With PBEsol, we obtain for cubic perovskite cesium cadmium chloride (+1% (001) biaxial strain) a ΔE vs. the undeformed cell of 0.975 meV/atom and a mean in-plane stress (negative in compression) of 0.677 GPa.

With PBE, we obtain for beta-silicon nitride (P63/m, hexagonal) (+1% (0001) biaxial strain) (remark: doubtful) a ΔE vs. the undeformed cell of 3.433 meV/atom.

With SevenNet-0 (machine-learned potential), we obtain for rhombohedral Mn2SSe (R-3m, rhombohedral) (+3% (0001) biaxial strain) a ΔE vs. the undeformed cell of 12.80 meV/atom and a mean in-plane stress (negative in compression) of 3.627 GPa.

With MACE-MPA-0 (machine-learned potential), we obtain for orthorhombic WRuIrCo (Pmmm, orthorhombic) (uniaxially strained by -1.5% along [100]) a ΔE vs. the undeformed cell of 2.747 meV/atom and a uniaxial stress (tension positive) of -4.227 GPa.

Calculations on orthorhombic SnGeO4 (Cmmm, orthorhombic) (uniaxially strained by +1% along [100]) with rigid-ion Morse (force field) yield a ΔE vs. the undeformed cell of 1.221 meV/atom and a uniaxial stress (tension positive) of 3.655 GPa.

With r2SCAN, we obtain for AgInI2 (I4/mcm) (+1% biaxial strain in the (110) plane) a ΔE vs. the undeformed cell of 0.734 meV/atom and a mean in-plane stress (negative in compression) of 0.358 GPa.

Calculations on CuO (P42/mmc) (-2.25% biaxial strain in the (001) plane) with MACE-MPA-0 (machine-learned potential) yield a ΔE vs. the undeformed cell of 6.223 meV/atom and a mean in-plane stress (negative in compression) of -4.037 GPa.

Calculations on tetragonal SnS2 (tin disulfide) (I4/m, tetragonal) (uniaxially strained by +0.75% along [001]) with SevenNet-0 (machine-learned potential) yield a ΔE vs. the undeformed cell of 0.227 meV/atom and a uniaxial stress (tension positive) of 0.337 GPa.

With LDA, we obtain for orthorhombic WTiO4 (Cmmm, orthorhombic) (uniaxial ε_[001] = +2.25%, ε_⊥ = 0) (remark: doubtful) a ΔE vs. the undeformed cell of 6.821 meV/atom.

Calculations on A15 Mo3Pt (Pm-3n, cubic) (+2% (111) biaxial strain) with PBE yield a ΔE vs. the undeformed cell of 8.296 meV/atom and a mean in-plane stress (negative in compression) of 4.415 GPa.

With LDA, we obtain for Ga2TeSe (P-6m2) (-1.2% biaxial strain in the (0001) plane) a ΔE vs. the undeformed cell of 2.427 meV/atom and a mean in-plane stress (negative in compression) of -1.267 GPa.

With LDA, we obtain for chalcopyrite copper indium diselenide (+2.4% (100) biaxial strain) a ΔE vs. the undeformed cell of 4.893 meV/atom and a mean in-plane stress (negative in compression) of 1.348 GPa.

With PET-OMAD-S (machine-learned potential), we obtain for tetragonal TaP (tantalum phosphide) (I41md, tetragonal) (uniaxially strained by -4.5% along [100]) a ΔE vs. the undeformed cell of 24.42 meV/atom and a uniaxial stress (tension positive) of -11.48 GPa.

Calculations on In3Sn (Cmmm) (-1.5% biaxial strain in the (010) plane) with PBE (remark: doubtful) yield a ΔE vs. the undeformed cell of 3.188 meV/atom.

With CHGNet 0.3.0 (machine-learned potential), we obtain for In2GaScN4 (I-4) (+0.8% biaxial strain in the (100) plane) a ΔE vs. the undeformed cell of 0.347 meV/atom and a mean in-plane stress (negative in compression) of 0.496 GPa.

Calculations on tetragonal CdHfAs2O8 (I-4m2, tetragonal) (-2.4% (001) biaxial strain) with PBEsol (remark: doubtful) yield a ΔE vs. the undeformed cell of 12.55 meV/atom.

Calculations on SrGaGeH (P3m1) (+1% biaxial strain in the (10-10) plane) with PBE yield a ΔE vs. the undeformed cell of 0.843 meV/atom and a mean in-plane stress (negative in compression) of 0.931 GPa.

Calculations on gamma-tellurium dioxide (uniaxially strained by +2.4% along [100]) with PBE yield a ΔE vs. the undeformed cell of 0.833 meV/atom and a uniaxial stress (tension positive) of 0.927 GPa.

With PET-OMAD-S+D3(BJ) (machine-learned potential), we obtain for orthorhombic LaTiTaO6 (Pna21, orthorhombic) (-2.25% (001) biaxial strain) a ΔE vs. the undeformed cell of 12.60 meV/atom and a mean in-plane stress (negative in compression) of -7.469 GPa.

With PBE, we obtain for C15 TaV2 (uniaxially strained by -1.5% along [001]) a ΔE vs. the undeformed cell of 1.176 meV/atom and a uniaxial stress (tension positive) of -1.854 GPa.

With PET-MAD-S 1.6 (machine-learned potential), we obtain for W2MoO9 (Cmmm) (-0.75% biaxial strain in the (001) plane) a ΔE vs. the undeformed cell of 2.436 meV/atom and a mean in-plane stress (negative in compression) of -3.574 GPa.

Calculations on rhombohedral InAlPAs (R3m, rhombohedral) (+1% (0001) biaxial strain) with PBEsol yield a ΔE vs. the undeformed cell of 2.076 meV/atom and a mean in-plane stress (negative in compression) of 1.385 GPa.

With GFN1-xTB (tight binding), we obtain for orthorhombic GeSi2 (Imm2, orthorhombic) (+0.8% (001) biaxial strain) a ΔE vs. the undeformed cell of 1.096 meV/atom and a mean in-plane stress (negative in compression) of 0.949 GPa.

Calculations on MgGa2GeN4 (Pmm2) (+2% biaxial strain in the (001) plane) with PBEsol yield a ΔE vs. the undeformed cell of 5.872 meV/atom and a mean in-plane stress (negative in compression) of 4.027 GPa.

Calculations on Li2BiNbO6 (R-3) (-1% biaxial strain in the (0001) plane) with PBE yield a ΔE vs. the undeformed cell of 1.679 meV/atom and a mean in-plane stress (negative in compression) of -2.044 GPa.

Calculations on tetragonal Mn3Fe3Ni4 (P4/mmm, tetragonal) (uniaxially strained by +2.4% along [110]) with MEAM (force field) yield a ΔE vs. the undeformed cell of 1.679 meV/atom and a uniaxial stress (tension positive) of 1.992 GPa.

With MACE-MPA-0 (machine-learned potential), we obtain for rhombohedral Hf2AuAl3 (R-3m, rhombohedral) (under biaxial strain of +2.4% in the (11-20) plane, other dimensions fixed) a ΔE vs. the undeformed cell of 21.56 meV/atom and a mean in-plane stress (negative in compression) of 7.606 GPa.

Calculations on cubic lithium bismuthide (uniaxial ε_[111] = -2.25%, ε_⊥ = 0) with PET-OMat-S (machine-learned potential) yield a ΔE vs. the undeformed cell of 2.464 meV/atom and a uniaxial stress (tension positive) of -1.918 GPa.

Calculations on orthorhombic Cd3SeTe2 (Imm2, orthorhombic) (under biaxial strain of +2.25% in the (001) plane, other dimensions fixed) with bond-order (force field) yield a ΔE vs. the undeformed cell of 8.716 meV/atom and a mean in-plane stress (negative in compression) of 1.876 GPa.

With MACE-MPA-0 (machine-learned potential), we obtain for monoclinic YGaAl4N6 (Cm, monoclinic) (+4.5% (100) biaxial strain) a ΔE vs. the undeformed cell of 38.94 meV/atom and a mean in-plane stress (negative in compression) of 10.84 GPa.

Calculations on Zn2GaAl3O8 (Cm) (-4.5% biaxial strain in the (010) plane) with LDA yield a ΔE vs. the undeformed cell of 37.55 meV/atom and a mean in-plane stress (negative in compression) of -12.99 GPa.

With PET-MAD-S 1.6 (machine-learned potential), we obtain for cubic TiO2 (titanium dioxide) (Fd-3m, cubic) (uniaxially strained by -1.6% along [001]) a ΔE vs. the undeformed cell of 0.575 meV/atom and a uniaxial stress (tension positive) of -0.454 GPa.